Calculated properties

According to PET-MAD-S 1.6 (machine-learned potential), Hf2ZrW3N6 (space group P3) has an arithmetic mean of the Voigt and Reuss shear moduli of 154.8 GPa, a VRH-averaged elastic modulus E of 393.0 GPa, a frequency of the highest optical mode at Γ in the computed cell of 708.4 cm-1, a mixing energy relative to HfWN2 and ZrWN2 in the P-6 structure of 1.766 meV/atom, a VRH Poisson's ratio of 0.269 and a polycrystalline longitudinal sound velocity of 6.166 km s⁻¹.

According to PBEsol, the V(Ge)⁰ defect (site 3 of 3) in Ge3Si6C (space group Imm2) (50-atom supercell) (remark: doubtful: the average over energy may be far from the value at the Fermi level itself, and can even change the other way) has a density of electronic states g(E) within roughly 0.4 eV on either side of the Fermi level of 0.094 states/eV per atom.

According to WC, V2CoPd (space group P4/mmm) has a density of electronic states g(E) within roughly 0.2 eV on either side of the Fermi level of 1.148 states/eV per atom and an average Fermi velocity of 3.099 10⁵ m/s.

At the PBEsol level, TiMnFeCo (110) (space group F-43m) (film thickness 8.1 Å) (remark: doubtful) shows a vacuum work function of 4.62 eV.

According to PBEsol, ordered MgZr0.5Ti0.5 (space group P4mm) has a lowest optical phonon frequency at Γ (imaginary shown as negative) of 119.9 cm-1.

At the DD-RSH-CAM level, ordered Hf0.75Zr0.25O2 (space group I-42m) shows a computed maximum gap around the Fermi energy of 7.354 eV and a computed energy separation between the highest filled and lowest empty states of 7.354 eV.

At the r2SCAN level, Y3AgAl3Ge2 (10-10) (space group P-62m) (film thickness 6.0 Å) shows a vacuum work function of 2.96 eV.

According to B3PW91, Ga2Al3N4P (space group I-4m2) has a computed maximum gap around the Fermi energy of 1.211 eV and a computed energy separation between the highest filled and lowest empty states of 1.211 eV.

At the HISS level, RuRh2 (space group I4/mmm) shows a density of electronic states g(E) within roughly 0.2 eV on either side of the Fermi level of 0.686 states/eV per atom and an average Fermi velocity of 7.397 10⁵ m/s.

At the HSE06 level, Au3In5Sb (010) (space group Imm2) (film thickness 7.0 Å) (remark: doubtful: it includes the strain energy of another functional's geometry) shows a γ_surf of 0.58 J m-2.

At the vdW-DF3-opt1 level, ScZrCoSi2 (space group C2/m) shows a density of electronic states g(E) within roughly 0.2 eV on either side of the Fermi level of 0.558 states/eV per atom.

At the PET-OMat-S+D3(BJ) (machine-learned potential) level, HfTiSnS6 (space group Cm) shows a heat of formation of -1.17 eV/atom.

At the HSE06 level, Mg4YPt2 (001) (space group P4_2/mnm) (film thickness 11.1 Å) shows a vacuum work function of 3.82 eV.

At the r2SCAN level, a neutral Se-on-Ga antisite (next to 1 Ga and 3 Se) in Ga2SeS (space group R3m) (28-atom cell) shows a total spin magnetic moment of the cell of 3.001 μ_B and a maximum spin magnetic moment on a single atom of 0.594 μ_B.

According to r2SCAN, the V(Rh)⁰ defect (8-fold site) in Rh3CuAl2 (space group P4/mmm) (24-atom supercell) has an average outward displacement of the defect's nearest neighbors of -0.082 Å and a max. displacement of host atoms of 0.131 Å.

At the MS-PBEl level, the (001) surface of Ir4InSe8 (space group F-43m) (15.9 Å film) shows a vacuum work function of 5.05 eV.

According to PBEsol, iron(III) oxide (Fe2O3) (space group R-3c) has a unit cell dimension a of 4.698 Å and a c-axis length of 13.19 Å.

According to vdW-DF2, the (10-10) surface of C14 TiCr2 (space group P63/mmc) (12.5 Å film) has a vacuum work function of 4.28 eV.

According to LDA, KRhSe2 (10-10) (space group P-3m1) (film thickness 16.5 Å) has an E_vac − E_CBM of 2.99 eV.

At the r2SCAN level, Ti2TaSi6 (001) (space group C222) (film thickness 6.5 Å) shows a γ_surf of 2.11 J m-2.

At the TM level, Pb3Sn2SeTe4 (space group Imm2) shows a computed smallest direct gap of 0.290 eV.

At the HSE06 level, PtCu2 (space group P-3m1) (remark: doubtful: it includes the strain energy of another functional's geometry) shows a heat of formation of -0.15 eV/atom.

According to LDA, Ti3Al7 (110) (space group C2/m) (film thickness 3.7 Å) has a density of electronic states g(E) within roughly 0.2 eV on either side of the Fermi level of 0.866 states/eV per atom.

At the MACE-MPA-0 (machine-learned potential) level, the Y(La)⁰ defect in La2Y2O (space group P4/mmm) (relative to the pure elements, supercell of 30 atoms) shows a formation energy E_f of 0.24 eV.